First-principles data

Crystal & System & Method & Remark & Change in transition-state energy from the clean surface, with both energies relative to the gas [eV] \\
\hline
surface reaction HCHO* → HCO* + H* on the (111) face of rhodium at an initial methylcyclopentadienyl (MeCp) coverage of 1.9 nm⁻² & slab area 1.57 × 10⁻¹⁴ cm² per cell & optB88-vdW//rev-vdW-DF2 & the same calculation in rev-vdW-DF2 missed its lab check on clean surfaces' barriers; the clean surface's cell may differ in width & -0.05 \\
surface reaction N2H4* → NH2NH* + H* on the (0001) face of ruthenium at an initial methylcyclopentadienyl (MeCp) coverage of 1.9 nm⁻² & slab area 1.59 × 10⁻¹⁴ cm² per cell & rev-vdW-DF2 & this method missed its lab check on clean surfaces' barriers; the clean surface's cell may differ in width & 0.40 \\
surface reaction SiH(CH3)3_ads → SiH(CH3)2_ads + CH3_ads on Mo(110) with a Br precoverage of 5.3 × 10¹⁴ atoms/cm² & slab area 1.12 × 10⁻¹⁴ cm² per cell & rev-vdW-DF2 & this method missed its lab check on clean surfaces' barriers; the layer rearranges into a higher form than its reference, and a lower one may exist; only an estimate, as no saddle converged; it binds differently on the clean surface & -0.05 \\
CH3OH(ads) → CH3O(ads) + H(ads) on acetylacetonate-covered Ir(111) (1.9 ligands/nm²) & 1.61 nm² cell, acac: acetylacetonate & RPBE//rev-vdW-DF2 & the barrier may be too high, as the path starts above the reactants' lowest state; the clean surface's cell may differ in width & -0.06 \\